Simulation summary

According to DFT (LDA), eta2-AlCu in C2/m has a D(E) averaged from about 0.2 eV below to about 0.2 eV above E_F of 0.209 states/eV per atom. At the EAM (force field) level, Ni4PdCo2Pt in P-4m2 shows a bulk modulus B_0 of 186 GPa. According to PET-OMat-S (machine-learned potential), a nanosheet of TaSSe (remark: without LO-TO splitting) has a highest Γ-point phonon frequency of 356 cm-1. At the LAK level, Zr3Hf3GeSi2 in P-62m (remark: doubtful: it includes the strain energy of another functional's geometry) shows a ΔE_f of -0.70 eV/atom. According to TM, 9R-barium metasilicate (biaxial ε_∥ = -1.5%, (0001) plane) has a hole effective mass m_h* harmonically averaged over directions of 2.009 m_e. At the PET-MAD-S 1.6 (machine-learned potential) level, ZnMgAg2Pd4 in P4/mmm shows an arithmetic mean of the Voigt and Reuss shear moduli of 39.17 GPa, a polycrystalline Young's modulus (Hill) of 105.6 GPa, an elastic constant C11 of 167.8 GPa, an elastic constant C12 of 64.95 GPa, an elastic constant C13 of 110.9 GPa and an elastic constant C33 of 135.0 GPa. According to AM05, BaO6Br2 in C2/c (remark: doubtful) has an electron band mass of 1.28 m_e. According to vdW-DF2, Mn2Co5Pt in P4mm has a D(E) averaged from about 0.2 eV below to about 0.2 eV above E_F of 1.141 states/eV per atom, a spin polarization around the Fermi energy of -53.95 % and a maximum local spin moment of 3.433 μ_B. At the MACE-MPA-0 (machine-learned potential) level, FeNi2 in P2/m shows a ΔE_f of -0.04 eV/atom. According to DFT-PBEsol, CuMo7 in I4/mmm has a mean atomic volume of 15.0 Å³/atom. According to DFT-r2SCAN, NiRh6Co in I4/mmm (in the unit cell of CoRh6Pt) has a D(E) averaged from about 0.4 eV below to about 0.4 eV above E_F of 1.272 states/eV per atom, a spin polarization around the Fermi energy of -14.88 % and a maximum local spin moment of 2.223 μ_B. At the DFT (LDA) level, CdKCO3Cl in P-6m2 shows an electron band mass of 0.33 m_e. At the DFT-HSE06 level, CaRhAs in P42/mmc (remark: doubtful: it includes the strain energy of another functional's geometry) shows a ΔE_f of -0.43 eV/atom. According to BEEF-vdW, Hg5Se3Te2 in Imm2 (at 4 GPa) has a mean atomic volume of 31.0 Å³/atom. At the DFT-PBEsol level, Ga2Ru3B2 in Cmmm shows a D(E) averaged from about 0.2 eV below to about 0.2 eV above E_F of 0.446 states/eV per atom, an arithmetic mean of the Voigt and Reuss shear moduli of 61.85 GPa, a polycrystalline Young's modulus (Hill) of 171.2 GPa, a ν_H of 0.384, a longitudinal acoustic velocity (polycrystalline average) of 5.782 km/s and a polycrystalline shear wave velocity of 2.509 km/s. According to DFT-PBEsol, SnCoAu2 in P4/mmm has a lattice parameter a of 3.515 Å, a unit cell dimension c of 5.537 Å, a crystal density of 13.87 g/cc, an average nearest-neighbour interatomic distance of 2.690 Å and a shortest interatomic distance involving Au of 2.611 Å. According to revTPSS, Ga3Mg3Si2SbO14 in P321 has a hole effective mass m_h* harmonically averaged over directions of 3.092 m_e. According to AM05, InPd2La2 in P4/mbm (remark: doubtful) has a D(E) averaged from about 0.2 eV below to about 0.2 eV above E_F of 0.573 states/eV per atom. According to DFT-r2SCAN, W2GeSn3 in Cm has an average distance from the Sn site to its 10 nearest neighbors of 2.940 Å. According to DFT-PBEsol, K2PbTa2O7 in I4/mmm has a bulk modulus B_0 of 108 GPa. According to PET-OMat-S (machine-learned potential), Al2AgCuS3Te in P1 (P1 configuration, 50% heteroatomic pairs) has a mean atomic volume of 22.6 Å³/atom. According to SCAN, InBPSb in P2221 (remark: doubtful) has a D(E) averaged from about 0.2 eV below to about 0.2 eV above E_F of 0.435 states/eV per atom. According to PET-OMat-S (machine-learned potential), Pd6NbTa in P-6m2 has a ΔE_f of -0.43 eV/atom. According to DFT-PBEsol, Al2In2SeS3 in Cm (Cm configuration, 60% heteroatomic pairs) has a D(E) averaged from about 0.4 eV below to about 0.4 eV above E_F of 0.081 states/eV per atom and an energy relative to the Cm ordering with 40% unlike pairs of -9.643 meV/atom.